{"compound": "the gas-phase dissociative electron attachment e⁻ + AlMe2(NSi2H6) → AlMe(NSi2H6)⁻ + CH3", "method": "CCSD(T)//ωB97X-D3(BJ)", "remark": "not checked against measurements", "thermochemical threshold at 0 K [eV]": 2.04}